Relaxed structures from a DFT study of one impact of a neutral 50 eV Ar atom on β-Si3N4(0001) with 6.0 NH2 and 6.0 NH per nm², after 6.0 exchanges per nm² of NH2 for Cl; incident along the normal, aimed at a point 0.1 Å from the highest Si atom, on a line that passes 1.00 Å from Cl 1.7 Å above the top and 0.10 Å from Si 0.1 Å below the top

They can include metastable forms, forms that only their symmetry keeps from distorting, and reference structures, such as a clean host or a free molecule. Many lattices were held, and may come from another functional. Learned potentials proposed many of the starting structures, and made any amorphous part.

A slab after an impact (7 Cl, 27 H, 60 N and 45 Si atoms, net moment 2 μB), relaxed in r2SCAN with the first 60 atoms held:
139
Lattice="-6.5791 11.3953 0 -6.5791 -11.3953 0 0 0 22.8" pbc="T T F"
H -6.299 -6.236 2
H -8.83 -2.822 2
H -4.608 -2.337 2
H -2.251 0.976 2
H -6.299 1.361 2
H -11.187 1.461 2
H -8.83 4.775 2
H -4.608 5.26 2
H -6.299 8.957 2
H -7.236 -8.669 2.36
H -8.612 -5.731 2.36
H -3.89 -4.592 2.359
H -2.033 -1.933 2.36
H -7.236 -1.072 2.36
H -10.469 -0.794 2.359
H -8.612 1.866 2.36
H -3.89 3.005 2.359
H -7.236 6.525 2.36
N -6.782 -9.003 3.197
N -4.386 -7.597 3.197
Si -5.427 -6.218 3.197
N -8.549 -5.171 3.197
N -4.406 -4.818 3.197
Si -9.251 -3.586 3.197
Si -5.059 -1.591 3.197
N -6.782 -1.406 3.197
N -1.97 -1.372 3.197
N -10.985 -1.02 3.197
N -4.386 0 3.197
Si -2.672 0.213 3.197
Si -5.427 1.379 3.197
Si -11.638 2.207 3.197
N -8.549 2.426 3.197
N -4.406 2.779 3.197
Si -9.251 4.011 3.197
Si -5.059 6.006 3.197
N -6.782 6.191 3.197
N -4.386 7.597 3.197
Si -5.427 8.975 3.197
Si -7.731 -8.975 4.649
N -6.376 -6.19 4.649
Si -8.099 -6.006 4.649
Si -3.907 -4.011 4.649
N -2.193 -3.798 4.649
N -8.752 -2.778 4.649
N -4.609 -2.426 4.649
Si -1.52 -2.207 4.649
Si -7.731 -1.378 4.649
Si -10.487 -0.213 4.649
N -8.772 0 4.649
N -2.173 1.02 4.649
N -11.188 1.372 4.649
N -6.376 1.406 4.649
Si -8.099 1.591 4.649
Si -3.908 3.586 4.649
N -2.193 3.798 4.649
N -8.752 4.818 4.649
N -4.609 5.171 4.649
Si -7.731 6.218 4.649
N -6.376 9.003 4.649
N -6.8 -9.007 6.098
Si -5.414 -6.212 6.087
N -8.545 -5.179 6.102
N -4.398 -4.806 6.096
Si -9.25 -3.594 6.099
Si -5.067 -1.594 6.1
N -6.795 -1.414 6.1
N -1.955 -1.382 6.103
N -10.976 -1.015 6.102
N -4.387 -0.003 6.111
Si -2.669 0.204 6.098
Si -5.423 1.383 6.098
Si -11.651 2.217 6.087
N -8.53 2.421 6.101
N -4.406 2.794 6.102
N -10.959 3.801 6.104
Si -9.246 4.003 6.1
Si -5.067 6.007 6.098
N -6.797 6.179 6.104
N -4.388 7.596 6.106
Si -5.421 8.982 6.099
N -6.37 -6.219 7.509
N -11.178 1.388 7.512
Si -7.736 -8.982 7.563
Si -8.073 -6.012 7.556
Si -3.917 -4.013 7.565
N -8.767 -2.778 7.558
N -4.601 -2.424 7.555
Si -1.506 -2.215 7.564
Si -7.74 -1.387 7.56
Si -10.493 -0.186 7.556
N -2.193 1.026 7.553
N -6.373 1.388 7.554
Si -8.091 1.587 7.561
Si -3.906 3.599 7.561
N -8.777 4.817 7.565
N -4.583 5.191 7.555
Si -7.743 6.205 7.564
N -6.364 8.989 7.561
N -8.771 -7.594 7.668
N -2.196 -3.802 7.666
N -8.773 -0.002 7.663
N -6.717 -9.008 8.93
N -4.446 -4.905 8.92
N -6.721 -1.414 8.926
N -1.994 -1.316 8.927
N -8.593 2.476 8.93
N -4.445 2.729 8.924
N -6.713 6.188 8.924
Si -5.492 -6.26 9.011
N -8.51 -5.113 8.953
Si -9.244 -3.585 9.007
Si -5.042 -1.582 8.996
N -11.046 -1.017 8.951
Si -2.694 0.218 8.993
Si -5.422 1.353 8.993
Si -11.602 2.161 9.014
Si -9.295 4.015 9.009
Si -5.034 6.034 8.991
Si -5.408 8.968 9.002
N -4.407 -7.616 9.141
N -10.943 -3.787 9.074
N -4.387 -0.004 9.078
H -7.182 -8.752 9.796
H -8.539 -5.661 9.81
H -3.947 -4.676 9.776
H -1.995 -1.846 9.795
H -7.171 -1.099 9.781
H -10.571 -0.755 9.813
H -8.57 1.945 9.796
H -4.001 3.006 9.794
H -7.176 6.419 9.799
Cl -8.764 -2.693 10.814
Cl -4.532 -2.463 10.798
Cl -2.198 1.092 10.808
Cl -6.435 1.351 10.804
Cl -8.753 4.894 10.812
Cl -4.519 5.164 10.801
Cl -6.421 8.94 10.81
